| Crystal | Space group | System | Theory | Remark | Result | measured |
|---|---|---|---|---|---|---|
| anatase titanium(IV) oxide | I41/amd | Cr(Ti) center, charge +2, spin 1, about Cs symmetry, nucleus: O with 3 Ti at 1.92 to 1.99 Å, 4.35 Å from the atom with the most spin, mean of 2 alike | HSE | a lower, rearranged state exists; the ground state is unsure | ¹⁷O principal hyperfine coupling constant (smallest in magnitude) -0.72 MHz; oxygen-17 hyperfine interaction tensor eigenvalue with the middle absolute value -0.79 MHz; ¹⁷O principal hyperfine coupling constant (largest in magnitude) -8.27 MHz; core spin-polarisation contribution to A_iso(¹⁷O) 1.99 MHz | - |
| the reaction RhO(acac)* → Rh(acac)* + O* on Rh(100) | - | acac: acetylacetonate | r2SCAN+rVV10//rev-vdW-DF2 | the same calculation in rev-vdW-DF2 missed its lab check | Ea from the adsorbed reactant 0.54 eV | - |
| (101) surface of α-cristobalite SiO2 with 4.9 Q³ silanols/nm² | - | gain peak (mostly the O-H stretch of hydrogen-bonded OH bonded to Si) in the infrared difference spectrum (after less before, reacting groups only, field normal to the surface, 20 cm-1 line width) of the step O-H* + HfCp2Cl2 → O-Hf(C5H5)2Cl* + HCl, 1.6 nm² cell | r2SCAN+rVV10 | such values missed their lab check in r2SCAN+rVV10; the product may have lower forms | harm. freq. 3558 cm-1 | - |
| elemental tantalum | Im-3m | Cr on Ta's site at the coherent twin boundary on (112), after sliding sideways from the ideal structure | RPBE on r2SCAN geometries | not checked against measurements; the reference site may not be converged; this method finds another magnetic state | E_seg at the site nearest the fault plane, negative for binding 0.066 eV | - |
| amorphous In-Ga-Zn oxide (In:Ga:Zn = 3:2:1) | - | In atom (bonded to 5 O at 2.03 to 2.37 Å), defect-free, quenched sample 3 | LAK on r2SCAN geometries | such values missed their lab check, which had only other elements; a learned potential made the glass | quadrupole coupling constant C_Q of ¹¹⁵In 179 MHz | - |
| bare Co(0001) | - | Al atom (in C2H6Al; bonded to 2 C, and to 3 Co of the surface) of the adsorbed product of the step AlMe3 → AlMe2* + Me*, coverage 1.19 per nm² | r2SCAN+rVV10 | the product may have lower forms | minimum Al–C bond length 1.97 Å; max. Al-C bond distance 1.98 Å; minimum Al–Co bond distance to the substrate 2.54 Å; longest Al–Co(surf) bond length 2.69 Å; perpendicular height above the outermost heavy atom of the adsorbate-free substrate 2.2 Å | - |
| reaction Ti(C6H6)2* → Ti(cyclo[CCHCHCHCHCH])(C6H6)* + H* on Si-terminated C54-TiSi2(111) precovered with 13.2 H per nm² | - | 1.82 nm² cell | RPBE//rev-vdW-DF2 | the layer has a lower arrangement that the search missed; the surface itself rearranges; counts from the reactant's rearranged layer; the search may have missed a lower arrangement of the layer; may include a further rebuilding of the surface; it binds differently on the clean surface | transition-state energy relative to that on the clean surface, both referenced to the gas phase 0.61 eV | - |
| bare amorphous HfO2 | - | recoil ejection of O from the surface, kick along the outward normal to the O atom, which has 3 O-Hf bonds to the surface and lies 1.21 Å below the highest atom, 1.19 nm² cell at 0 K, one trajectory after a recoil of 11.13 eV | r2SCAN molecular dynamics | a learned potential made the glass | local magnetic moment in the atomic spheres of the O at 59.83 fs 1.30 Bohr magnetons; local magnetic moment in the atomic spheres of the O at 77.35 fs 1.33 Bohr magnetons | - |
| a shorted capacitor of polar (Pca21) Hf0.5Zr0.5O2 (111) between Ru(0001) electrodes | - | 6 cation planes thick, ordered alloy, hcp Ru strained to fit the film, abrupt single-domain model, polarization counted from cubic fluorite, with Sc in place of all the outermost cations and 1/2 O removed for each outermost cation at its top interface, polarized toward the top interface | LDA on r2SCAN+rVV10 geometries | the same calculation in HSE06 missed its lab check | φBn at the interface where P points from the electrode into the film 1.49 eV; electron barrier Φe at the interface with positive bound polarization charge 1.78 eV; hole barrier height for polarization directed away from the interface 2.45 eV; p-type Schottky barrier with polarisation pointing towards the interface 2.16 eV | - |
| H-terminated Ge(001)-(2×1) | - | reaction H* + H* → H2(g) (recombinative desorption) at neighbouring atoms of two dimers in one row (Ge-H and Sn-H), 2.56 nm² cell | rev-vdW-DF2//r2SCAN+rVV10 | r2SCAN+rVV10 missed its lab check on barriers | activation energy 1.08 eV; energy barrier of the reverse surface reaction, from adsorbed products 0.38 eV | - |
| adsorbed NH2 on an unsupported MoSe2 monolayer | - | coverage 0.66 per nm², intact | r2SCAN+rVV10 | - | net charge of the adsorbed species by Bader partitioning -0.06 e; ΔE_vac on adsorption -0.14 eV; adsorbate magnetic moment, Hirshfeld spin analysis, magnitude 0.87 Bohr magnetons | - |
| titanium monosilicide | Pnma | Ir(Si) center, rich limits set by the pure elements or spontaneous vacancies, ignoring other compounds | r²SCAN | not checked against measurements | dissolution energy of Ir from bulk Ir (Ti-rich) -0.92 eV; dissolution energy of Ir from bulk Ir (Si-rich) 0.69 eV | - |
| a 6-atom Mn cluster on TiN(111), with a full layer of F in the places of the next N | - | lowest form found, unreacted with the surface | GGA-PBEsol | the same calculation in r2SCAN+rVV10 missed its lab check; a larger cell may hold a lower, longer shape; rests on an intact structure that is metastable against reacting with the surface; a cluster changed between flat and heaped in this method; an idealized termination | per-atom dissociation energy of the supported cluster into isolated adatoms 1.87 eV; energy cost of splitting off one atom as an isolated adatom 2.76 eV; per-atom atomization energy of the supported cluster, to free atoms and the bare surface 1.99 eV; dissociation energy into adsorbed 4-atom and 2-atom clusters 4.19 eV; dissociation energy into adsorbed 3-atom and 3-atom clusters 4.55 eV | - |
| amorphous Ga-Zn-O with Ga:Zn = 5:1 | - | O atom (bonded to 3 Ga; 2.52 Å from the defect) at interstitial H (charge -1; as a hydroxyl; nearest metals Zn at 2.3 Å, Ga at 2.3 Å, Ga at 2.4 Å, Ga at 2.7 Å and Ga at 3.0 Å) | r²SCAN | such values missed their lab check; a learned potential made the glass; metals trap two of the electrons; includes a lasting rearrangement of the glass | ¹⁷O NMR quadrupolar coupling parameter C_Q 5.62 MHz; asymmetry parameter of the nuclear quadrupole interaction 0.59 | - |
| WO3 with an amorphous structure | - | one H2 molecule, at one cell's bottleneck, centred 3.05 Å from the nearest atom of the undisturbed glass, closest contact H to O 3.07 Å | r2SCAN on r2SCAN+rVV10 geometries | not checked against measurements; a learned potential made the glass; its cells are open ones, with large voids; a lower path may be missing; the top is approximate, as no saddle converged | activation energy for permeation, from the gas phase to the top of the easiest path through the glass -0.01 eV | - |
| germanium | - | Ag(Ge) center, in its lowest form at each charge | DD-r2SCAN | the spin is unsure | (0/-1) acceptor level above the valence band 0.29 eV; pressure coefficient of ε(0/-1) − EV -4 meV/GPa; ∂(E_CBM − ε(0/-1))/∂P 53 meV/GPa | Ge (Fd-3m): defect level above the valence band 0.116 eV (for Ag, acceptor, 0/-, substitutional, DLTS) |
| Mn on the Ni site at the (011) twin boundary in MnP-type NiSi | - | 3.01 solute atoms per nm² | PBEsol + Landauer transport | the same calculation in r2SCAN missed its lab check on pure metals' clean boundaries; the functionals differ widely on the added resistance; what a magnetic solute adds depends strongly on the functional; the functionals differ on the solute's moment; may not be converged | RA_↑ 4.56 fΩ m²; spin-resolved specific resistance (spin down) 4.67 fΩ m² | - |
| diffusion of the pair of substitutional Al and a vacancy on Si sites along the (112)[1-10] symmetric tilt grain boundary in C11b MoSi2 | - | - | RPBE | not checked against measurements | defect segregation energy with respect to bulk MoSi2 (negative = bound) -1.82 eV | - |
| gaseous Zr(NMe2)(OH)3 | - | name: (dimethylamido)trihydroxozirconium | G0W0@ωB97X-D3(BJ)//ωB97X-D3(BJ) | not checked against measurements | IE of occupied level 1, numbered from the top with degenerate levels merged 8.3 eV; IE of occupied level 2, numbered from the top with degenerate levels merged 10.8 eV; IE of occupied level 3, numbered from the top with degenerate levels merged 11.0 eV; IE of occupied level 4, numbered from the top with degenerate levels merged 11.3 eV; IE of occupied level 5, numbered from the top with degenerate levels merged 11.6 eV; IE of occupied level 6, numbered from the top with degenerate levels merged 11.9 eV | - |
| H_i in the interfacial region of Al2O3 on Ge(001) | - | 3.9 Å into the Ge from interface 1, the upper (001) face of Ge against Al2O3, bonded to 2 Ge at charge +1, bonded to 1 Ge at charge -1 | HSE | one site in one model; a metastable level; this method missed its lab check | energy of the +1/0 charge transition level above the valence-band maximum of germanium 0.41 eV; (+1/0) charge transition level below the CBM of Ge 0.26 eV; E(+1/0) − EV, with EV of amorphous Al2O3 2.69 eV; conduction band minimum of amorphous Al2O3 minus the (+1/0) charge transition level 2.75 eV; energy of the 0/-1 charge transition level above the valence-band maximum of germanium 0.29 eV; (0/-1) charge transition level below the CBM of Ge 0.38 eV | - |
| terbium-doped Hf0.5Zr0.5O2 in the polar Pca2_1 phase, Tb on 6.25% of cation sites with compensating V_O on 1.56% of O sites | - | stress-free, one quasi-random Hf15Zr15Tb2O63 cell, single domain, axis 1 the long one and 3 along the polarization as counted from fluorite | GGA-PBEsol | not checked against measurements | C44 81 GPa; C55 77 GPa; C66 111 GPa | - |
| Sc in place of one Al atom 5.4 Å below the Al-terminated Al3Ti(110) surface | - | - | rev-vdW-DF2 | - | height h of Sc above the top atoms of the bare surface -5.27 Å; off-center displacement of Sc 0.08 Å; shortest Sc–Al distance 2.78 Å; shortest Sc–Ti distance 2.88 Å; Sc Bader charge 1.08 e; Δr_max (host atoms) 0.16 Å | - |
| CH2C(C)O* dissociation to CHC(C)O* + H* on the RuAl(110) surface exposing both Al and Ru | - | - | RPBE//rev-vdW-DF2 | - | Ea from the adsorbed reactant 1.43 eV | - |
| β-Ga2O3 | C2/m | Be on Ga's site next to Ti on Ga's site, charge 0, on the Ga site with 4 O at 1.84 to 1.87 Å and the Ga site with 6 O at 1.94 to 2.08 Å | r²SCAN | such values missed their lab check | ΔEB(O 1s) w.r.t. perfect bulk (initial-state approx., 1 atom, 0.9 Å from defect center) 0.24 eV; ΔEB(O 1s) w.r.t. perfect bulk (initial-state approx., 1 atom, 2.0 Å from defect center) -0.52 eV; initial-state ΔEB(O 1s), defective minus perfect crystal, for a single atom 2.4 Å from the defect centre (lower signed value of 2 site types there) 0.41 eV; O 1s BE shift vs. defect-free bulk in the initial-state approximation (single atom 2.4 Å from the defect centre, higher-valued of 2 environments at this distance) 0.53 eV; ΔEB(O 1s) w.r.t. perfect bulk (initial-state approx., 1 atom, 2.8 Å from defect center) -0.59 eV; ΔEB(O 1s) w.r.t. perfect bulk (initial-state approx., 1 atom, 2.9 Å from defect center) -0.63 eV | - |